DFT results

Crystal & Space group & Theory & Remark & Net magnetic moment [μB/atom] \\
\hline
Ti$_4$TaWRe$_2$Cd$_2$ & P4mm & r2SCAN+rVV10 & - & 0.0 \\
IrPd2BiSbTe & Pnma & DFT-PBEsol & - & 0.0 \\
Ba$_2$LaCeTi$_2$N$_6$ & P2$_1$ & DFT (r2SCAN) & the magnetic order is undecided & 0.1 \\
CaNiGe & Pnma & DFT (r2SCAN) & - & 0.0 \\
Nb$_7$C$_6$ & R$\bar{3}$ & DFT (r2SCAN) & - & 0.0 \\
BeCO3 & P4122 & DFT (r2SCAN) & - & 0.0 \\
K$_3$TlNbO$_3$F$_3$ & Amm2 & r2SCAN+rVV10 & - & 0.0 \\
MnCrHfO$_7$ & P$\bar{3}$ & DFT (r2SCAN) & - & 0.0 \\
Ca$_2$AgTaO$_6$ & P2$_1$/m & DFT (r2SCAN) & - & 0.0 \\
AgAl$_5$S$_8$ & F$\bar{4}$3m & r2SCAN+rVV10 & - & 0.0 \\
HfGaSn & P4/nmm & DFT (r2SCAN) & - & 0.0 \\
CoPd$_5$Te$_4$ & C2 & DFT (r2SCAN) & - & 0.0 \\
CuZn$_7$Al$_7$GeP$_8$S$_8$ & Cm & hybrid DFT (HSE06) & - & 0.0 \\
NbP & P6$_3$/mmc & DFT (r2SCAN) & - & 0.0 \\
CsNaCa2Re2O10 & P4/nmm & DFT (r2SCAN) & - & 0.0 \\
Be$_2$Si$_3$C$_4$ & P$\bar{4}$2m & hybrid DFT (HSE06) & - & 0.0 \\